We ran PBEsol on intermetallic Ba10CaLa (I4/mmm) (+2% (100) biaxial strain) and found that its lowest optical phonon at the zone centre (negative if imaginary) is 23.98 cm⁻¹.

When Ca2PF (Pmmn) (+1% (001) biaxial strain) is calculated with MACE-MPA-0 (machine-learned potential), the lowest optical phonon at the zone centre (negative if imaginary) is 88.84 cm⁻¹.

We ran PBEsol on intermetallic LaAu2In2 (I4/mmm) and found that its lowest optical phonon at the zone centre (negative if imaginary) is 44.10 cm⁻¹, its resistivity from phonons at 300 K (in the basal plane) is 18.07 μΩ cm, its resistivity from phonons at 300 K (along c) is 33.97 μΩ cm, its electron-phonon coupling constant λ is 0.519 and its electrons' mean free path at 300 K is 6.703 nm.

When intermetallic Pd4PtAg4 (I4/mmm) (-2% uniaxial deformation along [001]) is calculated with PET-OMat-S (machine-learned potential), the lowest optical phonon at the zone centre (negative if imaginary) is 92.28 cm⁻¹.

When cesium lutetium oxide (CsLuO2) (R-3m) is calculated with PBEsol, the lowest optical phonon at the zone centre (negative if imaginary) is 50.02 cm⁻¹, the mean electronic relative permittivity is 4.304, the mean lattice thermal conductivity at 300 K is 6.153 W/(m K), the lattice thermal conductivity across the c axis at 300 K is 7.263 W/(m K), the lattice thermal conductivity along the c axis at 300 K is 3.933 W/(m K) and the mean lattice thermal conductivity at 300 K with a single isotope of each element is 6.154 W/(m K).

We ran PET-OMat-S (machine-learned potential) on ordered Hg0.4Zn0.6S0.8Se0.2 (Imm2) and found that its lowest optical phonon at the zone centre (negative if imaginary) is 25.94 cm⁻¹, its mean lattice thermal conductivity at 300 K is 2.042 W/(m K) and its mean lattice thermal conductivity at 300 K with a single isotope of each element is 2.075 W/(m K).

We ran r2SCAN+D3(BJ) on HfZrSe3Te (P3m1) and found that its lowest optical phonon at the zone centre (negative if imaginary) is 22.48 cm⁻¹.

When Pd7Sb (Fm-3m) is calculated with SOGGA, the lowest optical phonon at the zone centre (negative if imaginary) is 58.72 cm⁻¹.